Computed values

formula & symmetry & system & functional & remark & result \\
\hline
tetragonal BeMnSe2 & P-4m2 & - & HSE06 hybrid DFT & doubtful: the cell and its end members may not have kept one structure & BeSe–MnSe mixing energy (F-43m endmembers as reference) 63.14 meV/atom \\
trigonal GaInPt4Y2 & P-3m1 & (10-10) surface, thickness t = 3.8 Å & DFT (PBEsol) & doubtful & DOS within ~0.2 eV of EF 0.571 states/eV per atom \\
L11 PtCu & R-3m & Sn substituting for Pt, 6.25% Sn & r2SCAN meta-GGA & - & a-axis length 2.736 angstrom; lattice parameter c 12.75 angstrom; doped-site bond distance d_avg, averaged over the 12 nearest neighbours 2.722 angstrom; ΔV_atom/V_atom 1.208 % \\
trigonal BaBr6Ca2 & P-31m & neutral vacancy on the Br sublattice (VBr), 27-atom supercell & r²SCAN+D3(BJ)-ATM & - & net μ_spin per cell 1 μB; maximum spin magnetic moment on a single atom 0.072 μB \\
tetragonal CoFe2Mn2 & I4/mmm & Mn-site Mg (MgMn), 1/10 substitution & DFT (PBEsol) & - & a-axis length 2.780 angstrom; lattice parameter c 14.28 angstrom; doped-site bond distance d_avg, averaged over the 14 nearest neighbours 2.631 angstrom; ΔV_atom/V_atom 1.651 % \\
Hf2CrB6 & P6/mmm & (10-10) surface, 4.6 Å film & DFT (PBEsol) & - & E_vac − EF 4.41 eV \\
YNb2Ru3 & P4/mmm & neutral Nb interstitial, 24-atom cell, from the pure elements & optB88-vdW & doubtful: it includes the strain energy of another functional's geometry & defect formation enthalpy ΔHf 5.58 eV \\
rhombohedral BrCa2P & R-3m & - & r2SCAN meta-GGA & - & calculated energy band gap 1.91 eV \\
trigonal CdSe2Te2Zn3 & P3m1 & (11-20) surface, thickness t = 4.2 Å & DFT (PBEsol) & - & VBM depth below vacuum 5.79 eV \\
trigonal Mo2S3Se5Ta2 & P3m1 & neutral Ta on the Mo site (TaMo) (site 2 of 2), 36-atom supercell, referenced to the pure elements & PET-OMat-S (machine-learned potential) & doubtful: it includes the strain energy of another functional's geometry & defect formation enthalpy ΔHf -0.31 eV \\
monoclinic N2OZr2 & C2/m & (010) surface, thickness t = 8.5 Å & HSE06 hybrid DFT & - & VBM depth below vacuum 5.16 eV \\
rhombohedral CoCr2GaO6 & R3 & Co-site Ni (NiCo), 25% Ni-doped & HSE03 & - & calculated largest spacing between adjacent energy levels near the Fermi level 2.291 eV; calculated gap between the highest occupied and lowest unoccupied levels 0.227 eV; net μ_spin per cell 25 μB; maximum spin magnetic moment on a single atom 2.881 μB \\